[SevenNet-0 (machine-learned potential)] NTi2 (P63/mmc, No. 194): lowest zone-centre optic mode frequency (negative when imaginary) = 69.53 cm⁻¹
[optB88-vdW] Cr2FeS4 (C2/m, No. 12), (001) biaxial strain, ε = -1.6%: near-Fermi-level density of states (DOS, window half-width ≈ 0.2 eV) = 0.695 states/eV per atom